Simulation summary

PBE0-D3(BJ)//ωB97X-D3(BJ) predicts that the gas-phase ligand-exchange reaction SiHCl3 + Al(C2H5)3 → SiHCl2CH2CH3 + Al(C2H5)2Cl (remark: not checked against measurements) has an enthalpy of activation at 298 K (singlet pathway, from separated reactants) of 39.2 kJ mol⁻¹.
r²SCAN predicts that a Zn atom (neighbours O at 1.89, 1.91, 2.04 and 2.12 Å; nearest metal Ga at 3.05 Å; 2.32 Å from the defect) at interstitial H (charge +1; as a hydroxyl; nearest metals Zn at 2.3 Å, Zn at 2.4 Å, In at 2.6 Å, Zn at 2.7 Å and Ga at 2.9 Å) in low-density amorphous InGaZnO4 (4.75 g/cm³) (remark: not checked against measurements; a learned potential made the glass; without the cell's charged background, about 0.2 eV higher per unit of positive charge; with the core hole its sign may differ) has an initial-state Zn 1s core-level shift (CLS) from the mean Zn binding energy in the defect-free film of 0.14 eV and a defect-induced initial-state shift in the Zn 1s binding energy of the same atom of 0.65 eV.
HSE06 ΔSCF on r2SCAN+rVV10 geometries gives a surface Hf atom (bonded to 6 O, and to N of the adsorbate; 1.8 Å below the adsorbate-free surface's top heavy atom) beside intact adsorbed trisilylamine on HfO2(-111) (monoclinic, hydroxylated, 2.3 terminal OH nm⁻² + 2.3 bridging OH nm⁻²) (adsorbed at an areal density of 0.76/nm²) (remark: its lab check passed, but had no case like this; less sure for a transition metal in a compound) a hafnium 4f7/2 core-electron binding energy shift (ΔCEBE) from the same level in the substrate of 0.02 eV.
HSE06 gives Mo_i in wurtzite GaN (P63mc, no. 186) (N↑ − N↓ equivalent to 2 μB at q = +2 and 1 μB at q = +1) (remark: such values missed their lab check) a reorganisation energy λ for q = +2, starting at the q = +1 equilibrium geometry of 0.66 eV, a Huang–Rhys factor in charge state +2, starting from the geometry of charge state +1 of 35, an effective vibrational energy ħΩ of the charge +2 state along the +2/+1 configuration coordinate of 15 meV, a reorganisation energy λ for q = +1, starting at the q = +2 equilibrium geometry of 0.66 eV, a Huang–Rhys factor in charge state +1, starting from the geometry of charge state +2 of 32 and an effective vibrational energy ħΩ of the charge +1 state along the +2/+1 configuration coordinate of 17 meV.
r2SCAN+rVV10//rev-vdW-DF2 gives surface-bound SiCH3 on silicon-terminated tetragonal WSi2(112) (remark: the same calculation in rev-vdW-DF2 missed its lab check) a formation energy E_f with respect to gaseous CH4, SiH4 and H2 of -0.19 eV.
r2SCAN+rVV10//rev-vdW-DF2 predicts that CO2 adsorbed on Mo(321) (remark: the same calculation in rev-vdW-DF2 missed its lab check on binding energies) has a harmonic-oscillator adsorption free energy at 10 Pa, 200 °C of -1.17 eV, a harmonic-oscillator adsorption free energy at 10 Pa, 300 °C of -0.93 eV and a harmonic-oscillator adsorption free energy at 10 Pa, 400 °C of -0.68 eV.
r²SCAN predicts that hcp Ru(11-20) with 3.8 Cl atoms per nm², deposited at random and annealed (mean of 2 samples, 80 Å² surface cell) (remark: the samples are probably one ordered structure) has an avg. Ru-Cl bond length, deposit–substrate of 2.38 angstrom.
r²SCAN gives the recoil ejection of SiCl3 from the surface of HCl-modified H-Si(111) (originally one H on each top Si, 2.6 HCl/nm² added) (1.15 nm² cell, 0 K, initial velocity along the outward normal given to the whole SiCl3 unit, which is anchored by 1 Si-Si bond and whose Si sits 0.82 Å below the top atom) (remark: this method missed its lab check on differences between elements' cohesive energies) an unrelaxed removal energy of neutral SiCl3 (all atoms fixed) of 2.84 eV.
ωB97M-V/SMD//B3LYP-D4 predicts that Si–O scission by H3PO4(aq) in [SiF3-OB(OH)3]⁻ (borosilicate glass model) (3 additional explicit H₂O, etchant at 1 mol L⁻¹, associative reaction path) (remark: this method missed its lab check) has a Gibbs free energy barrier at 25 °C (largest rise from the reactants or any preceding minimum) of 27.1 kJ mol⁻¹, a log10 of the Eyring rate constant per bond (s⁻¹) at 25 °C and 1 M etchant of 8.1 and a decimal logarithm of the second-order Eyring rate coefficient per bond in dm³ mol⁻¹ s⁻¹ at 25 °C and infinite dilution of 8.3.
RPBE ΔSCF on r2SCAN+rVV10 geometries predicts that a C atom (in C6H18N3Si; bonded to 3 H and N; C-N 1.47 Å; one of 5 alike) of reacted SiH(NMe2)3 (split into C6H18N3Si (on Rh) and H (on Rh)) on adsorbate-free Rh(111) (adsorbed at an areal density of 1.01/nm²) (remark: not checked against measurements; other products may be lower) has a shift in carbon 1s binding energy from that of carbon bonded to 3 H and N in tris(dimethylamino)silane vapour, on adding the work function of the surface without the adsorbate of -0.60 eV.
LDA predicts that wurtzite ZnO with Na on 4.17% of the cation sites and compensating vacancies on 2.08% of the O sites (zero stress, one Zn46Na2O47 special quasirandom structure (SQS)) (remark: not checked against measurements) has a cell parameter a of 3.206 angstrom and a unit-cell parameter c of 5.168 angstrom.
r2SCAN+rVV10 predicts that hexafluoroacetylacetone (enol) adsorbed on bare AlN(10-10) (coverage 1.08 per nm², reacted: split into C5H2O2F5 (on Al and N) and F (on Al), 1 O-H and 1 C-F bonds opened and 1 O-H bond formed) (remark: not checked against measurements; other products may be lower) has a ΔE_ads, reactive, from the gas phase (exothermic < 0) of -5.48 eV.